Zn₂SnO₄ (P₄₁₂₂) with substitutional Zr_Sn on 6.25% of Sn sites, 7.7×10²⁰ /cm³, neutral dopants in a periodic supercell, undoped r2SCAN lattice parameters, without SOC | r2SCAN (remark: not checked against measurements) | average energy above the valence band maximum of the Zr d level in the conduction band: 5.18 eV | E_min − E_VBM for the Zr d level in the conduction band: 4.78 eV | energy above the valence band edge of the top of the Zr d level in the conduction band: 5.49 eV | fractional occupation of the Zr d level in the conduction band: 0.0 % | Zr character of the Zr d level in the conduction band: 47 %